Computed values

1. tetragonal ordered Ba0.5Sr0.5TaNO2 (I4mm): r2SCAN+D3(BJ)-ATM effective mass of electrons 0.51 m0
2. hexagonal KGeP (P63mc): r2SCAN effective mass of electrons 0.31 m0
3. SrTiV2O8 (P-3m1): r2SCAN+D3(BJ) effective mass of electrons 1.08 m0
4. LiAgS (F-43m): TASK effective mass of electrons 0.21 m0
5. monoclinic Rb2Cd2SSe2 (C2/m): PBEsol effective mass of electrons 0.20 m0
6. orthorhombic Cs2PtP2 (Cmcm): SCAN effective mass of electrons 0.65 m0
7. rhombohedral Pb3CdS2Se2 (R-3m): LDA (remark: doubtful) effective mass of electrons 0.21 m0
8. monoclinic Fr2PI3Br2 (Cm): BEEF-vdW (remark: doubtful) effective mass of electrons 0.72 m0
9. hexagonal Na2HfF6 (sodium hexafluorohafnate) (P-62m): r2SCAN+D3(BJ)-ATM (remark: doubtful) effective mass of electrons 1.72 m0
10. orthorhombic Ga2AlP2As (Imm2): HSE06 (remark: doubtful) effective mass of electrons 0.35 m0
11. orthorhombic SrPtH4 (Immm): OFR2 effective mass of electrons 0.29 m0
12. InGaB2N4 (R3m): MS0 effective mass of electrons 0.33 m0
13. FrBiBr6 (R-3): r2SCAN effective mass of electrons 1.49 m0
14. orthorhombic Sc2Se2Te (Immm): PBEsol effective mass of electrons 0.41 m0
15. monoclinic Zn3SbI3 (Pm): r2SCAN+D3(BJ)-ATM effective mass of electrons 0.21 m0
16. trigonal SrPbTeO6 (P312): PBEsol effective mass of electrons 0.41 m0